Computed values

amorphous phase of In-Ga-Zn-O with 2:3:1 cation stoichiometry, In atom (bonded to 6 O at 2.11 to 2.24 Å), undefected host, quenched structure no. 6 by HSE06 on r2SCAN geometries (remark: such values missed their lab check, which had only other elements; a learned potential made the glass) → ¹¹⁵In NMR quadrupolar coupling parameter C_Q -119 MHz